With r2SCAN, we obtain for Gd substituting for La (GdLa) (13-fold site) in La3Zn2 [I4/mmm] (1 in 15) a spin polarisation near the Fermi level of 2.79 %, a net spin moment of the cell of 7.253 μB and a largest spin moment on one atom of 7.582 μB.

Calculations on Al substituting for Si (AlSi) (site 2 of 2) in CaZrMn4Si4 [P4/mmm] (1 in 16) with r2SCAN (remark: doubtful: the average over energy may be far from the value at the Fermi level itself, and can even change the other way) yield a spin polarisation near the Fermi level of -32.36 %.

With r2SCAN, we obtain for Sr4TiCoO8 [Cmmm] (remark: doubtful: the run may have ended in a false, metastable or unconverged electronic or spin state) a spin polarisation near the Fermi level of -88.73 % and a largest spin moment on one atom of 0.709 μB.

With LDA, we obtain for the (110) surface plane of Fe3PtNi2 [P4/mmm] (3.6 Å film) (remark: doubtful) a spin polarisation near the Fermi level of -62.55 %.

With r2SCAN, we obtain for a neutral O interstitial in CrTiWN3 [P3m1] (24-atom cell) (remark: doubtful) a spin polarisation near the Fermi level of 26.94 % and a largest spin moment on one atom of 2.829 μB.

Calculations on C substituting for B in NpB12 [Fm-3m] (2.08% C) with PBEsol yield a spin polarisation near the Fermi level of 44.78 %.

Calculations on a neutral Zn vacancy (VZn) in Zr3Co2Zn [P4/mmm] (24-atom cell) with r²SCAN+rVV10 yield a spin polarisation near the Fermi level of 40.19 % and a largest spin moment on one atom of 1.566 μB.

Calculations on DyAgSn [P63mc] with r2SCAN yield a spin polarisation near the Fermi level of -91.77 % and a largest spin moment on one atom of 4.838 μB.

With r2SCAN, we obtain for Ag substituting for Cu (AgCu) in Ba2IrCuO6 [Fm-3m] (1 in 4) a spin polarisation near the Fermi level of 17.15 %.

Calculations on the (110) surface plane of Fe5CoNi4 [P4/mmm] (5.2 Å film) with r2SCAN (remark: doubtful) yield a spin polarisation near the Fermi level of -60.10 %.

With HSE06, we obtain for the (001) surface plane of CrCu8 [I4/mmm] (5.4 Å film) a spin polarisation near the Fermi level of 10.95 % and a largest spin moment on one atom of 4.098 μB.

With PBEsol, we obtain for the (010) surface of CoCuInBi [Pmc21] (5.5 Å film) (remark: doubtful) a spin polarisation near the Fermi level of -37.59 %.

With r2SCAN, we obtain for Co substituting for Al (Co_Al) (site 2 of 2) in D022 VAl3 (1 in 27) a spin polarisation near the Fermi level of -37.55 %, a net spin moment of the cell of 4.295 μB and a largest spin moment on one atom of 1.324 μB.

With r2SCAN, we obtain for the (100) surface of GdPt2Ge2 [P4/nmm] (6.4 Å film) (remark: doubtful) a spin polarisation near the Fermi level of -0.14 %.

Calculations on a neutral Cl vacancy (VCl) in Cs2OsCl6 [Fm-3m] (36-atom cell) with r2SCAN yield a spin polarisation near the Fermi level of -91.87 %, a net spin moment of the cell of 7 μB and a largest spin moment on one atom of 1.509 μB.

Calculations on a neutral Y vacancy (VY) in Y2Co3Ge [R-3m] (24-atom cell) with PBEsol yield a spin polarisation near the Fermi level of -9.55 %, a net spin moment of the cell of 1.248 μB and a largest spin moment on one atom of 0.398 μB.

Calculations on the (11-20) surface plane of TiBiSe2 [P-6m2] (5.2 Å film) with r2SCAN (remark: doubtful) yield a spin polarisation near the Fermi level of 44.01 %.

With r²SCAN+rVV10, we obtain for a sheet of MnNiS4 [C2/m] (2 layers) (remark: doubtful) a spin polarisation near the Fermi level of 4.85 %.

With r2SCAN, we obtain for a neutral Mn vacancy in MgMnHfSe4 [Imma] (28-atom cell) a spin polarisation near the Fermi level of 31.28 %, a net spin moment of the cell of 5.003 μB and a largest spin moment on one atom of 4.315 μB.

Calculations on In substituting for Al (InAl) in FeGa4Al [I4/mcm] (1 in 4) with HSE06 (remark: doubtful) yield a spin polarisation near the Fermi level of -22.95 %, a net spin moment of the cell of 8.494 μB and a largest spin moment on one atom of 2.598 μB.

With r2SCAN, we obtain for the (0001) surface of RhCo3 [P63/mmc] (4.1 Å film) (remark: doubtful) a spin polarisation near the Fermi level of -53.64 %.

With PBEsol, we obtain for K substituting for Ba in cubic BaFeO3 [Pm-3m] (1 in 8) (remark: doubtful) a spin polarisation near the Fermi level of -16.65 %.

With r²SCAN+rVV10, we obtain for Si substituting for Al (SiAl) in L21 MnCu2Al (25% Si) (remark: doubtful) a spin polarisation near the Fermi level of -4.57 %.

With MGGAC, we obtain for Ni substituting for vanadium (Ni_V) (site 1 of 4) in ZrTiV2N4 [R3m] (25% Ni) a spin polarisation near the Fermi level of 32.52 % and a largest spin moment on one atom of 1.507 μB.

With r2SCAN, we obtain for the (110) surface of Hf3FeRh2 [P4/mmm] (8.8 Å film) a spin polarisation near the Fermi level of -6.23 %.

With PBEsol, we obtain for a (001) film of YbPdZn (about 8 Å thick, with Ce for the outermost Yb) a spin polarisation near the Fermi level of 56.93 % and a largest spin moment on one atom of 0.919 μB.

With EV93, we obtain for the (111) surface plane of EuTl3 [Pm-3m] (8.2 Å film) a spin polarisation near the Fermi level of 35.55 % and a largest spin moment on one atom of 6.667 μB.

Calculations on Ga substituting for Au (GaAu) (11-fold site) in CoAu2In2 [P3m1] (1 in 12) with SOGGA (remark: doubtful) yield a spin polarisation near the Fermi level of -49.38 % and a net spin moment of the cell of 6.469 μB.

With r²SCAN+rVV10, we obtain for Ti substituting for vanadium (Ti_V) (site 1 of 3) in V3RuRh4 [Amm2] (1 in 12) a spin polarisation near the Fermi level of 6.68 % and a largest spin moment on one atom of 1.140 μB.

With r2SCAN, we obtain for the (010) surface of CrCo5 [Cm] (7.4 Å film) (remark: doubtful: the cells may be in different spin or electronic states, so their differences needn't come from the stated change) a spin polarisation near the Fermi level of -50.88 % and a largest spin moment on one atom of 3.642 μB.

Calculations on the (110) surface plane of Fe2CoPd3 [P4/mmm] (5.6 Å film) with PBEsol (remark: doubtful) yield a spin polarisation near the Fermi level of -70.41 %.

Calculations on a neutral Co-on-Al antisite (CoAl) (next to 6 Al, 4 Co, 2 Ni and 2 Rh) in RhCo2Ni3Al6 [Amm2] (24-atom cell) with r2SCAN yield a spin polarisation near the Fermi level of -11.72 %, a net spin moment of the cell of 6.845 μB and a largest spin moment on one atom of 2.063 μB.